Simulation summary

[r2SCAN + SOC] monoclinic FeH3C4PO4 (space group No. 9): r²SCAN energy gap with spin-orbit interaction = 3.71 eV
[r2SCAN + SOC] rhombohedral Na6SeO6 (space group No. 148): r²SCAN energy gap with spin-orbit interaction = 1.92 eV
[r2SCAN + SOC] orthorhombic BaHAsO4·H2O (space group No. 61): r²SCAN energy gap with spin-orbit interaction = 4.96 eV
[r2SCAN + SOC] monoclinic Ca(SH)Cl (space group No. 12): r²SCAN energy gap with spin-orbit interaction = 4.19 eV
[r2SCAN + SOC] monoclinic BaHfGe2O7 (space group No. 5): r²SCAN energy gap with spin-orbit interaction = 4.35 eV
[r2SCAN + SOC] rhombohedral K4Pa3TaN8 (space group No. 166): r²SCAN energy gap with spin-orbit interaction = 1.37 eV
[r2SCAN + SOC] monoclinic SrCuAlSe3 (space group No. 11): r²SCAN energy gap with spin-orbit interaction = 1.16 eV
[r2SCAN + SOC] rhombohedral LiTlPb2Br6 (space group No. 146): r²SCAN energy gap with spin-orbit interaction = 2.15 eV
[r2SCAN + SOC] triclinic C20H36Sn2 (space group No. 2): r²SCAN energy gap with spin-orbit interaction = 2.55 eV
[r2SCAN + SOC] trigonal RaMgPH (space group No. 156): r²SCAN energy gap with spin-orbit interaction = 2.35 eV
[r2SCAN + SOC] rhombohedral ZrV(PO4)3 (space group No. 161): r²SCAN energy gap with spin-orbit interaction = 1.63 eV
[r2SCAN + SOC] tetragonal palladium(II) oxychloride (space group No. 141): r²SCAN energy gap with spin-orbit interaction = 1.04 eV
[r2SCAN + SOC] 54R-zinc sulfide: r²SCAN energy gap with spin-orbit interaction = 2.70 eV; vs measured: ZnS (phase not stated): band gap 3.7 eV (298 K)
[r2SCAN + SOC] 27H-SiC (space group P3m1): r²SCAN energy gap with spin-orbit interaction = 2.32 eV; vs measured: SiC (4H, P63mc): band gap 3.2 eV (300 K)
[r2SCAN + SOC] cubic YSc3O6 (space group No. 206): r²SCAN energy gap with spin-orbit interaction = 4.18 eV
[r2SCAN + SOC] orthorhombic CH6N2O3 (space group No. 60): r²SCAN energy gap with spin-orbit interaction = 5.33 eV